Simulation summary

At the PBE level, LuAlO3 in Cm shows a formation energy of -3.06 eV/atom.
According to PBE, YSc2In2N5 in No. 160 (+1.5% [1-100] uniaxial strain) has a lattice constant a of 3.351 Å, a lattice constant c of 40.07 Å, a density of 6.174 g/cm³, a mean distance to the nearest neighbour of 2.317 Å, a shortest distance from Y to its first shell of neighbours of 2.373 Å and a longest distance from Y to its first shell of neighbours of 2.405 Å.